According to r2SCAN meta-GGA, an In atom (bonded to 6 O at 2.09 to 2.23 Å) in amorphous In-Ga-Zn-O (In:Ga:Zn = 5:1:3) (undefected host, quenched structure no. 3) (remark: such values missed their lab check, which had only other elements; a learned potential made the glass) has a ¹¹⁵In NQCC (C_Q) of 151 MHz and an electric field gradient asymmetry parameter of 0.84. According to LAK on r²SCAN geometries, an In atom (bonded to 5 O at 2.05 to 2.27 Å) in amorphous In-Ga oxide (In:Ga = 1:2) (defect-free, quenched sample 2) (remark: such values missed their lab check, which had only other elements; a learned potential made the glass) has a ¹¹⁵In NQCC (C_Q) of -303 MHz. According to r2SCAN meta-GGA, an In atom (neighbours O at 2.05, 2.08, 2.13, 2.20 and 2.26 Å; nearest metal Zn at 3.10 Å; 2.15 Å from the defect) at an O vacancy (charge +2; the missing O was bonded to 2 In, 1 Ga and 1 Zn; nearest metals Ga at 2.0 Å, Zn at 2.0 Å, In at 2.2 Å, In at 2.7 Å and In at 2.8 Å) in low-density a-InGaZnO4 model with ρ = 5.53 g·cm⁻³ (remark: such values missed their lab check, which had only other elements; a learned potential made the glass) has a ¹¹⁵In NQCC (C_Q) of 274 MHz and an electric field gradient asymmetry parameter of 0.78. At the r2SCAN meta-GGA level, an In atom (bonded to 6 O; 3.71 Å from the defect) at interstitial H (charge -1; as H on metal; nearest metals In at 1.8 Å, In at 2.0 Å, Ga at 3.2 Å, In at 3.3 Å and Zn at 3.5 Å) in amorphous In-Ga-Zn oxide (In:Ga:Zn = 10:1:1) (remark: such values missed their lab check, which had only other elements; a learned potential made the glass; usually not the lowest form at this charge; the sign means little, as η is near 1) shows a ¹¹⁵In NQCC (C_Q) of 236 MHz and an electric field gradient asymmetry parameter of 0.97. At the HSE06 on r²SCAN geometries level, an In atom (bonded to 5 O and 1 H; to 6 O without the defect; 2.26 Å from the defect) at an O vacancy holding two H (charge +2; as one H on metal and a hydroxyl; the missing O was bonded to 4 In; nearest metals In at 2.0 Å, In at 2.3 Å, In at 2.4 Å, In at 2.7 Å and In at 3.6 Å) in amorphous In-Ga-Zn-O (In:Ga:Zn = 2:1:1) (remark: such values missed their lab check, which had only other elements; a learned potential made the glass) shows a ¹¹⁵In NQCC (C_Q) of 320 MHz. According to r2SCAN meta-GGA, an In atom (bonded to 5 O; 3.69 Å from the defect) at interstitial H (charge -1; as H on metal; nearest metals Zn at 1.7 Å, In at 1.8 Å, Zn at 2.7 Å, Zn at 2.8 Å and Zn at 2.8 Å) in amorphous In-Zn oxide (In:Zn = 1:1) (remark: such values missed their lab check, which had only other elements; a learned potential made the glass; usually not the lowest form at this charge; the sign means little, as η is near 1) has a ¹¹⁵In NQCC (C_Q) of 255 MHz and an electric field gradient asymmetry parameter of 0.97. At the HSE06 on r²SCAN geometries level, an In atom (bonded to 6 O; 2.75 Å from the defect) at interstitial H (charge +1; as a hydroxyl; nearest metals In at 2.4 Å, In at 2.6 Å, In at 2.8 Å, In at 2.9 Å and In at 3.4 Å) in amorphous In-Ga-Zn-O (In:Ga:Zn = 3:1:2) (remark: such values missed their lab check, which had only other elements; a learned potential made the glass) shows a ¹¹⁵In NQCC (C_Q) of -305 MHz. At the r2SCAN meta-GGA level, an In atom (bonded to 5 O; to 6 O without the defect; 3.60 Å from the defect) at an O vacancy (charge +2; the missing O was bonded to 1 In and 2 Ga; nearest metals Ga at 2.1 Å, In at 2.4 Å, Ga at 2.6 Å, In at 3.3 Å and In at 3.3 Å) in amorphous indium-gallium oxide (2:1 In:Ga) (remark: such values missed their lab check, which had only other elements; a learned potential made the glass) shows a ¹¹⁵In NQCC (C_Q) of -357 MHz and an electric field gradient asymmetry parameter of 0.57. According to HSE06 on r²SCAN geometries, an In atom (bonded to 6 O at 2.06 to 2.43 Å) in amorphous In-Ga-Zn-O (In:Ga:Zn = 1:3:2) (undefected host, quenched structure no. 4) (remark: such values missed their lab check, which had only other elements; a learned potential made the glass) has a ¹¹⁵In NQCC (C_Q) of -288 MHz. According to HSE06 on r²SCAN geometries, an In atom (bonded to 5 O; 3.79 Å from the defect) at an O vacancy holding two H (charge 0; as two H on metals; the missing O was bonded to 4 In; nearest metals In at 2.1 Å, In at 2.4 Å, In at 2.7 Å, In at 2.8 Å and In at 3.5 Å) in In2O3 with an amorphous structure (remark: such values missed their lab check, which had only other elements; a learned potential made the glass; includes a lasting rearrangement of the glass) has a ¹¹⁵In NQCC (C_Q) of 179 MHz. According to HSE06 on r²SCAN geometries, an In atom (bonded to 5 O; 3.13 Å from the defect) at interstitial H (charge +1; as a hydroxyl; nearest metals Zn at 2.5 Å, In at 2.6 Å, In at 2.7 Å, In at 3.1 Å and Ga at 3.2 Å) in amorphous In-Ga-Zn-O (In:Ga:Zn = 5:1:6) (remark: such values missed their lab check, which had only other elements; a learned potential made the glass) has a ¹¹⁵In NQCC (C_Q) of 155 MHz. At the r2SCAN meta-GGA level, an In atom (bonded to 6 O; 3.12 Å from the defect) at interstitial H (charge -1; as H on metal; nearest metals In at 1.9 Å, In at 2.0 Å, In at 2.8 Å, In at 3.1 Å and In at 3.4 Å) in amorphous In-Ga-Zn oxide (In:Ga:Zn = 2:2:1) (remark: such values missed their lab check, which had only other elements; a learned potential made the glass; usually not the lowest form at this charge; the sign means little, as η is near 1) shows a ¹¹⁵In NQCC (C_Q) of -150 MHz and an electric field gradient asymmetry parameter of 0.97. At the r2SCAN meta-GGA level, an In atom (bonded to 5 O; to 6 O without the defect; 3.28 Å from the defect) at an O vacancy (charge +2; the missing O was bonded to 2 In and 2 Zn; nearest metals Zn at 1.7 Å, In at 2.6 Å, Ga at 3.0 Å, Zn at 3.1 Å and Zn at 3.2 Å) in amorphous In-Ga-Zn-O (In:Ga:Zn = 1:1:2) (remark: such values missed their lab check, which had only other elements; a learned potential made the glass; includes a lasting rearrangement of the glass) shows a ¹¹⁵In NQCC (C_Q) of 191 MHz and an electric field gradient asymmetry parameter of 0.51. According to HSE06 on r²SCAN geometries, an In atom (bonded to 6 O; 3.66 Å from the defect) at an O vacancy holding two H (charge +2; as one H on metal and a hydroxyl; the missing O was bonded to 2 In and 2 Ga; nearest metals Ga at 2.0 Å, In at 2.2 Å, Ga at 2.2 Å, In at 2.7 Å and Ga at 3.4 Å) in amorphous indium-gallium oxide (3:1 In:Ga) (remark: such values missed their lab check, which had only other elements; a learned potential made the glass) has a ¹¹⁵In NQCC (C_Q) of -92 MHz. According to r2SCAN meta-GGA, an In atom (with a share of the trapped electrons; neighbours O at 2.15, 2.17, 2.24, 2.24 and 2.62 Å; nearest metal In at 2.76 Å; 2.96 Å from the defect) at interstitial H (charge -1; as a hydroxyl; nearest metals In at 2.5 Å, In at 2.6 Å, In at 2.6 Å, In at 2.7 Å and In at 3.0 Å) in amorphous indium-zinc oxide (5:1 In:Zn) (remark: such values missed their lab check, which had only other elements; a learned potential made the glass; it may ionize in a larger cell; metals trap two of the electrons, and in HSE06 such forms are almost never as stable as charge +1; includes a lasting rearrangement of the glass) has a ¹¹⁵In NQCC (C_Q) of 273 MHz and an electric field gradient asymmetry parameter of 0.49. According to r2SCAN meta-GGA, an In atom (bonded to 6 O; 3.82 Å from the defect) at interstitial H (charge -1; as H on metal; nearest metals In at 1.8 Å, In at 2.1 Å, Zn at 2.2 Å, Zn at 2.8 Å and Ga at 3.0 Å) in amorphous In-Ga-Zn-O (In:Ga:Zn = 4:1:1) (remark: such values missed their lab check, which had only other elements; a learned potential made the glass; the structure isn't a minimum in HSE06; usually not the lowest form at this charge) has a ¹¹⁵In NQCC (C_Q) of -237 MHz and an electric field gradient asymmetry parameter of 0.88. At the r2SCAN meta-GGA level, an In atom (bonded to 6 O; 3.65 Å from the defect) at interstitial H (charge -1; as H on metal; nearest metals Ga at 1.6 Å, Ga at 2.0 Å, Zn at 2.6 Å, Zn at 3.1 Å and In at 3.3 Å) in amorphous In-Ga-Zn-O (In:Ga:Zn = 2:1:3) (remark: such values missed their lab check, which had only other elements; a learned potential made the glass; usually not the lowest form at this charge) shows a ¹¹⁵In NQCC (C_Q) of -127 MHz and an electric field gradient asymmetry parameter of 0.79. According to r2SCAN meta-GGA, an In atom (bonded to 5 O; 3.92 Å from the defect) at interstitial H (charge -1; as H on metal; nearest metals Zn at 1.7 Å, In at 1.9 Å, Zn at 2.5 Å, Ga at 3.0 Å and In at 3.1 Å) in amorphous In-Ga-Zn-O (In:Ga:Zn = 3:1:1) (remark: such values missed their lab check, which had only other elements; a learned potential made the glass; usually not the lowest form at this charge) has a ¹¹⁵In NQCC (C_Q) of -376 MHz and an electric field gradient asymmetry parameter of 0.59. At the r²SCAN with semicore states level, an In atom (bonded to 6 O at 2.05 to 2.39 Å) in amorphous indium-zinc oxide (2:1 In:Zn) (undefected host, quenched structure no. 1) (remark: such values missed their lab check, which had only other elements; a learned potential made the glass) shows a ¹¹⁵In NQCC (C_Q) of -298 MHz. At the LAK on r²SCAN geometries level, an In atom (bonded to 6 O at 2.07 to 2.52 Å) in amorphous indium-gallium oxide (1:1 In:Ga) (undefected host, quenched structure no. 2) (remark: such values missed their lab check, which had only other elements; a learned potential made the glass) shows a ¹¹⁵In NQCC (C_Q) of 149 MHz. At the HSE06 on r²SCAN geometries level, an In atom (bonded to 5 O; to 6 O without the defect; 1.98 Å from the defect) at an O vacancy (charge 0; the missing O was bonded to 1 In, 1 Ga and 1 Zn; nearest metals Ga at 1.6 Å, Zn at 1.6 Å, In at 2.0 Å, In at 3.5 Å and Ga at 3.6 Å) in amorphous In-Ga-Zn-O (In:Ga:Zn = 2:1:2) (remark: such values missed their lab check, which had only other elements; a learned potential made the glass; the sign means little, as η is near 1) shows a ¹¹⁵In NQCC (C_Q) of -183 MHz.